Computed values

[r2SCAN meta-GGA] Si on the Cu sublattice at the metastable structure of the Σ5 (310)[001] symmetric tilt boundary in θ-CuAl₂, solute on the roomiest Cu site, 0.91 nm² of boundary per solute atom (remark: not checked against measurements): segregation energy E_seg (zero: solute substituting in bulk CuAl₂, negative: bound) = -0.12 eV